Calculated properties

- hexagonal GaN, point defect V<sub>N</sub>, charge 0, spin 1/2, about Cs symmetry, nucleus: Ga with 3 N at 1.95 to 1.96 Å, with the most spin: r2SCAN on HSE06 geometries ⁶⁹Ga quadrupolar coupling constant C<sub>Q</sub> 27.2 MHz, N↑ − N↓ in the atom's Voronoi cell 0.150 electrons